First-principles data

According to DFT (r2SCAN), tetragonal LaScPtSi2 (#119) has a resistivity times mean free path, ρλ (along c) of 42.80 10⁻¹⁶ Ω m².

At the PET-OMAD-S (machine-learned potential) level, cubic Nb3Pd (#223) (lattice parameters set to V3Pd values) (remark: without LO-TO splitting) shows a highest zone-center phonon frequency of 361 cm⁻¹.

According to DFT-PBEsol, orthorhombic SrMg3O4 (#65) has a calculated band gap of 3.15 eV.

At the HSE06+D3(BJ) level, rhombohedral Bi3GaSe6 (#160) (remark: without LO-TO splitting) shows a highest zone-center phonon frequency of 216 cm⁻¹.